Simulation summary

amorphous HfO2 surface bearing 6.7 OH groups per nm², reaction O-H* + HfCp(OMe)3 → O-Hf(C5H5)(OMe)2* + MeOH (HfCp(OMe)3 = (cyclopentadienyl)trimethoxohafnium) at a full inhibitor layer of (dimethylamino)trimethylsilane (bound by SiMe3(NMe2) + H* → SiC3H9* + C2H7N; 2.5 per nm²), 10 Pa gas pressure, 1.19 nm² cell | transition-state theory on optB88-vdW//r²SCAN+rVV10 (remark: not checked against measurements; one patch of a glass that a learned potential made; with estimated vibrations) | Arrhenius activation energy of the surface reaction starting from the adsorbed state at 250 °C 1.13 eV | log10 of the forward rate constant from the adsorbed state (s⁻¹) at 250 °C -3.7 | base-10 logarithm of the reverse rate coefficient in s⁻¹ at 250 °C 11.3 | lg of the reactive collision probability at the surface at 250 °C -12.0